crystal	symmetry	case	theory	lowest optical phonon at the zone centre (negative if imaginary) [cm⁻¹]
ZnSr$_2$N$_2$	#139	+2% isotropic strain within the (001) plane	DFT (PBEsol)	109.9
InScN$_2$	#166	+3% isotropic strain within the (11$\bar{2}$0) plane	DFT (PBEsol)	98.50
CuAu-type copper indium sulfide	-	-	PET-OMAD-S (machine-learned potential)	60.81
γ-GaSe	R3m	+1% biaxial strain in the (0001) plane	SevenNet-0+D3(BJ) (machine-learned potential)	45.06